Simulation summary

## O interstitial defect in amorphous InGaZnO4, cooling rate = 270 K/ps, charge state -1, O–Zn bond length 1.90 Å, O–In bond lengths 2.18 and 2.32 Å
r²SCAN results
remark: a learned potential made the glass
Bader partial charge on that oxygen: -1.00 e